crystal; system; method; remark; result
α-cristobalite SiO2(101) with 4.9 single silanols per nm²; band of the O-H stretch of weakly hydrogen-bonded OH bonded to Si (one mode per cell) at the reacting site before the step O-H* + InMe3 → O-InMe2* + CH4, 1.6 nm² cell; PBEsol; -; ⟨d⟩ of the stretching bonds 0.985 Å
a-InGaO (In:Ga = 3:1); O atom (bonded to 4 In at 2.17 to 2.25 Å), undefected host, quenched structure no. 4; HSE06 on r2SCAN geometries; "such values missed their lab check; a learned potential made the glass"; ¹⁷O NMR quadrupolar coupling parameter C_Q 2.26 MHz
Ti_Co in CoSi(100) (Co/Si-terminated, site depth 0.1 Å); -; RPBE on rescaled rev-vdW-DF2 geometries; "the same calculation in rev-vdW-DF2 missed its lab check on pure metals; the clean slab may be magnetic"; formation energy of substitutional Ti on the Co site, referenced to solid Ti and ferromagnetic solid Co 0.38 eV
clean strained Si(001)-(2×1), ε∥ = −3.0%; reaction Te (adatom) + Si (top layer) → Te (top layer) + Si (adatom) (an adatom's exchange into the top layer), in-plane supercell area 2.22 nm²; r2SCAN+rVV10; not checked against measurements; "reaction energy 1.01 eV; ΔE to the best-site product found 0.38 eV"